Al3Sc (space group Pm-3m), Al_i defect
functional: r²SCAN
remark: not checked against measurements; no saddle was resolved above the path's highest minimum; the saddle point is unconfirmed
migration volume: 0.0 Å^3
Vineyard attempt frequency: 0.42 THz
absolute value of the saddle-point imaginary phonon frequency: 0.4 THz